crystal; space group; system; method; remark; surface energy [J/m2]
KGd(CO3)2; C2/c; (11-1) surface; r2SCAN; -; 0.24
Cs2SnS3; Cmcm; (112) surface; r2SCAN; -; 0.16
SnBeAg2S4(102) slab; I-42m; -; r2SCAN; -; 0.48
Hf6C2N5(0001) slab; R-3m; -; r2SCAN; -; 0.53
InCuPtNi(010) slab; Pmmm; no spin; r2SCAN; -; 1.61
Sc3InS8H4(01-11) slab; P3m1; -; r2SCAN; -; 0.32
Hf15CaO31(-311) slab; P1; -; r2SCAN; -; 1.15
Be2Rh3Er(121) slab; Imma; -; PBEsol; -; 2.14
CrRb3Se4(120) slab; Pnma; -; r²SCAN+rVV10; perhaps lowered by a distortion; 0.34
Zn3(IO6)(IO3); R3; (0001) surface; r2SCAN; -; 0.34
Ba4SbI5; C2/m; (401) surface; r2SCAN; may be polar; 0.18
La3Cu3Sb4; I-43d; (321) surface; r2SCAN; may be polar; 1.06
silver thiophosphate (Ag3PS4); Pmn2_1; (101) surface; r2SCAN; -; 0.29
Ba2ZnSe3; Pnma; (110) surface; r²SCAN+rVV10; -; 0.63
potassium hexafluoromolybdate(III) (K3MoF6); Ia-3; (211) surface; r2SCAN; perhaps lowered by a distortion; 0.47
Ni2Nb3Si(011) slab; Imma; no spin; r2SCAN; -; 2.46